At the DFT (r2SCAN) level, tetragonal Cu2CrO5 (I41/a) shows a calculated lowest direct bandgap of 0.83 eV.

According to hybrid DFT (HSE06), Cs4Pb5 (I4) has a calculated lowest direct bandgap of 1.12 eV.

At the hybrid DFT (HSE06) level, orthorhombic PbBiO2F (Pnma) shows a calculated lowest direct bandgap of 4.13 eV.

According to hybrid DFT (HSE06), rhombohedral Rh4Sn3Sb6Se3 (R3) has a calculated lowest direct bandgap of 0.43 eV.